DFT results

Rh2Sb in Fm-3m, #225
functional: vdW-DF-cx
ΔEf: -0.1 eV per atom

PbNiCo2O4 in P2/m, #10
functional: DFT (PBEsol)
ΔEf: -0.9 eV per atom

Ti2SiGe in P2/m
functional: DFT (r2SCAN)
ΔEf: -0.5 eV per atom

Tl2ClI in R-3m, #166
functional: DFT (PBEsol)
ΔEf: -0.9 eV per atom

SnSSe in P3m1, #156, P3m1 site ordering, fraction of unlike pairs = 10%
functional: PET-OMat-S+D3(BJ) (machine-learned potential)
ΔEf: -0.5 eV per atom

Pb2TiSnO6 in Pmm2, #25
functional: DFT (PBE)
ΔEf: -1.8 eV per atom

CoAl in P2/m
functional: WC
remark: doubtful: it includes the strain energy of another functional's geometry
ΔEf: -0.4 eV per atom
measured: CoAl (Pm-3m): formation enthalpy = -26 kcal/mol (298 K)

MgZnO2 in P3m1, #156, P3m1 site ordering, fraction of unlike pairs = 17%
functional: DFT (PBEsol)
ΔEf: -2.1 eV per atom